DFT results

CaAgCsCl$_4$ (space group P2$_1$/m) | HSE06 hybrid DFT | calculated band gap: 5.0 eV
LiV$_2$F$_{10}$·2H$_2$O (space group P1) | HSE06 hybrid DFT | calculated band gap: 2.0 eV
CrW$_2$Ti (space group F$\bar{4}$3m) | r2SCAN meta-GGA | calculated band gap: 0.0 eV
La4GaSbO (space group Cmcm) | r2SCAN+rVV10 | calculated band gap: 0.0 eV
HgCrO$_4$ (mercuric chromate) (space group Cmcm) | HSE06 hybrid DFT | calculated band gap: 2.7 eV
ZrFe$_2$Ge (space group Fm$\bar{3}$m) | HSE06 hybrid DFT | calculated band gap: 0.0 eV
IrBa$_2$KO$_4$ (space group I4/mmm) | HSE06 hybrid DFT | calculated band gap: 1.9 eV
AgCu3S2 (space group Ibam) | r2SCAN meta-GGA | calculated band gap: 0.9 eV
Ag$_3$Pt$_8$Y (space group R3m) | r2SCAN meta-GGA | calculated band gap: 0.0 eV
Sc$_4$Si$_3$ (space group I$\bar{4}$3d) | HSE06 hybrid DFT | calculated band gap: 0.0 eV
Ba2MnScS5 (space group Cmc21) | HSE06 hybrid DFT | calculated band gap: 1.0 eV
GaNaCs$_2$F$_6$ (space group R$\bar{3}$m) | HSE06 hybrid DFT | calculated band gap: 8.6 eV